An ordered monolayer of the phosphonic acid C12H27O3P (R-PO(OH)2 → RPO3H* + H*, R = dodecyl, H* on a surface anion) on bare rutile SnO2(110) (3.11 molecules per nm², 2 per cell) was studied in r2SCAN+rVV10 on rev-vdW-DF2 geometries (remark: not checked against measurements; sensitive to the slab's thickness; a proton has passed between the heads, so the equation gives their average form), where its reaction energy per molecule relative to the uncoated surface and gas-phase molecules (negative = favorable) equals -4.62 eV.
An ordered monolayer of the phosphonic acid C18H39O3P (R-PO(OH)2 → RPO3* + H2, R = octadecyl) on clean Au(111) single-crystal surface (molecular coverage 4.58 nm⁻², 1 per periodic cell) was studied in rev-vdW-DF2 (remark: not checked against measurements; without the herringbone reconstruction), where its reaction energy per molecule relative to the uncoated surface and gas-phase molecules (negative = favorable) equals -0.18 eV, its monolayer formation energy per unit area from the uncoated surface and the gas (negative if favourable) equals -0.8 eV/nm² and its substrate work function before coating equals 5.44 eV.
Within rev-vdW-DF2, an ordered monolayer of the carboxylic acid C7HF5O2 (R-COOH → RCOO* + ½ H2, R = pentafluorophenyl) on clean Rh(111) single-crystal surface (molecular coverage 2.68 nm⁻², 1 per periodic cell) (remark: not checked against measurements) is found to have a reaction energy per molecule relative to the uncoated surface and gas-phase molecules (negative = favorable) of -1.20 eV, a monolayer formation energy per unit area from the uncoated surface and the gas (negative if favourable) of -3.2 eV/nm² and a substrate work function before coating of 5.45 eV.
Within rev-vdW-DF2, an ordered monolayer of the silanetriol C4H12O3Si (O-H* + R-Si(OH)3 → O-Si(OH)2R* + H2O, R = butyl) on 4H-polytype SiC(0001) with every topmost Si atom bearing one OH (molecular coverage 4.88 nm⁻², 2 per periodic cell) (remark: not checked against measurements; on the hexagonally stacked one of this polytype's two terraces; the silanes aren't cross-linked) is found to have a reaction energy per molecule relative to the uncoated surface and gas-phase molecules (negative = favorable) of -0.11 eV and a monolayer formation energy per unit area from the uncoated surface and the gas (negative if favourable) of -0.5 eV/nm².
An ordered monolayer of the phosphonic acid C6H6F9O3P (R-PO(OH)2 → RPO3H* + H*, R = 1H,1H,2H,2H-perfluorohexyl, H* on a surface anion) on bare rutile TiO2(110) (2.61 molecules per nm², 1 per cell) was studied in BEEF-vdW on rev-vdW-DF2 geometries (remark: not checked against measurements; sensitive to the slab's thickness), where its reaction energy per molecule relative to the uncoated surface and gas-phase molecules (negative = favorable) equals -2.31 eV.
An ordered monolayer of the phosphonic acid C8H19O3P (R-PO(OH)2 → RPO3H* + H*, R = octyl, H* on a surface anion) on clean hexagonal La2O3(0001) (molecular coverage 2.99 nm⁻², 2 per periodic cell) was studied in BEEF-vdW on rev-vdW-DF2 geometries (remark: not checked against measurements; protons moved, so the layer isn't quite the equation's product; includes a rearrangement of the surface), where its reaction energy per molecule relative to the uncoated surface and gas-phase molecules (negative = favorable) equals -3.57 eV.
Within rev-vdW-DF2, an ordered monolayer of the thiol C11H24OS (R-SH → RS* + ½ H2, R = 11-hydroxyundecyl) on bare RuAl(110) (3.99 molecules per nm², 1 per cell) (remark: not checked against measurements; r2SCAN+rVV10's magnetism here may be an artefact) is found to have a reaction energy per molecule relative to the uncoated surface and gas-phase molecules (negative = favorable) of -3.14 eV, a monolayer formation energy per unit area from the uncoated surface and the gas (negative if favourable) of -12.5 eV/nm² and a substrate work function before coating of 4.97 eV.
An ordered monolayer of the carboxylic acid C12H25NO2 (R-COOH → RCOO* + ½ H2, R = 11-aminoundecyl) on bare W(110) (4.72 molecules per nm², 1 per cell) was studied in rev-vdW-DF2 (remark: not checked against measurements; a carboxylate has bent over, and binds through its carbon too), where its reaction energy per molecule relative to the uncoated surface and gas-phase molecules (negative = favorable) equals -3.18 eV and its monolayer formation energy per unit area from the uncoated surface and the gas (negative if favourable) equals -15.0 eV/nm².
An ordered monolayer of the sulfonic acid C6H6O3S (R-SO3H → RSO3* + H*, R = phenyl, H* on a surface anion) on pristine MgO(100) (molecular coverage 3.79 nm⁻², 2 per periodic cell) was studied in BEEF-vdW on rev-vdW-DF2 geometries (remark: not checked against measurements), where its reaction energy per molecule relative to the uncoated surface and gas-phase molecules (negative = favorable) equals -2.11 eV.
An ordered monolayer of the carboxylic acid C7HF5O2 (R-COOH → RCOO* + ½ H2, R = pentafluorophenyl) on clean Ir(111) single-crystal surface (molecular coverage 2.62 nm⁻², 1 per periodic cell) was studied in BEEF-vdW on rev-vdW-DF2 geometries (remark: not checked against measurements; a thicker slab probably binds a little more strongly), where its reaction energy per molecule relative to the uncoated surface and gas-phase molecules (negative = favorable) equals -0.75 eV.
Within optB88-vdW on rev-vdW-DF2 geometries, an ordered monolayer of the amine C10H6F17N (R-NH2 → RNH2*, R = 1H,1H,2H,2H-perfluorodecyl) on bare Ti(0001) (2.25 molecules per nm², 1 per cell) (remark: not checked against measurements; r2SCAN+rVV10's magnetism here may be an artefact; without spin, though the layer may be magnetic) is found to have a reaction energy per molecule relative to the uncoated surface and gas-phase molecules (negative = favorable) of -2.25 eV.
An ordered monolayer of the thiol C11H24S (R-SH → RS* + ½ H2, R = undecyl) on clean Ta(110) single-crystal surface (molecular coverage 5.21 nm⁻², 2 per periodic cell) was studied in r2SCAN+rVV10 on rev-vdW-DF2 geometries (remark: not checked against measurements), where its reaction energy per molecule relative to the uncoated surface and gas-phase molecules (negative = favorable) equals -3.74 eV and its substrate work function before coating equals 5.02 eV.
Within r2SCAN+rVV10 on rev-vdW-DF2 geometries, an ordered monolayer of the carboxylic acid C12H25NO2 (R-COOH → RCOO* + H*, R = 11-aminoundecyl, H* on a surface anion) on pristine AlN(10-10) (molecular coverage 4.32 nm⁻², 2 per periodic cell) (remark: not checked against measurements) is found to have a reaction energy per molecule relative to the uncoated surface and gas-phase molecules (negative = favorable) of -5.11 eV.
Within optB88-vdW on rev-vdW-DF2 geometries, an ordered monolayer of the carboxylic acid C7H5F9O2 (R-COOH → RCOO* + H*, R = 1H,1H,2H,2H-perfluorohexyl, H* on a surface anion) on pristine GaN(10-10) (molecular coverage 2.03 nm⁻², 1 per periodic cell) (remark: not checked against measurements) is found to have a reaction energy per molecule relative to the uncoated surface and gas-phase molecules (negative = favorable) of -4.38 eV.
Within BEEF-vdW on rev-vdW-DF2 geometries, an ordered monolayer of the sulfonic acid C10H5F17O3S (R-SO3H → RSO3* + ½ H2, R = 1H,1H,2H,2H-perfluorodecyl) on clean Cu(100) single-crystal surface (molecular coverage 2.63 nm⁻², 1 per periodic cell) (remark: not checked against measurements) is found to have a reaction energy per molecule relative to the uncoated surface and gas-phase molecules (negative = favorable) of -1.94 eV and a substrate work function before coating of 4.73 eV.
An ordered monolayer of the sulfonic acid C6H6O3S (R-SO3H → RSO3* + ½ H2, R = phenyl) on bare NiAl(110) (4.33 molecules per nm², 2 per cell) was studied in rev-vdW-DF2 (remark: not checked against measurements), where its reaction energy per molecule relative to the uncoated surface and gas-phase molecules (negative = favorable) equals -1.79 eV, its monolayer formation energy per unit area from the uncoated surface and the gas (negative if favourable) equals -7.8 eV/nm² and its substrate work function before coating equals 4.92 eV.